Computed values

SrPd<sub>4</sub>Zn<sub>8</sub> [#139] / r²SCAN / ΔH<sub>f</sub> -0.4 eV per atom
Cd<sub>2</sub>AuGaTe<sub>4</sub> [#121] / r2SCAN+rVV10 / energy separation between the two highest valence bands 0.04 eV
MgZr7 [Fm-3m] / r²SCAN / computed band gap 0.0 eV
LaMgCuAg [#216] / r²SCAN / real permittivity ε′ at 633 nm -8.5 / imaginary part of the dielectric function at 633 nm 16